Calculated properties

compound & space group & theory & result \\
\hline
cubic LiLuNiSn & F-43m & r2SCAN & crystal density 9.020 g/cm³; mean distance to the closest neighbouring atom 2.780 angstrom; lattice parameter along the a axis 6.420 angstrom; mean distance between the tin site and the 8 closest atoms 2.780 angstrom \\
monoclinic C2H9N4O4Bi & Cc & HSE06+D3 & crystal density 3.124 g/cm³; mean distance to the closest neighbouring atom 1.133 angstrom; lattice parameter along the a axis 6.584 angstrom; lattice constant b 6.892 angstrom; unit-cell edge length c 17.09 angstrom; angle β between the conventional lattice vectors a and c 96.94 deg \\